CaHfN2 in R-3m by DFT (PBEsol) -> ΔH_f -1.70 eV/atom
ordered In0.5Ga0.5N in Pna2_1 by r2SCAN+rVV10 -> ΔH_f -0.42 eV/atom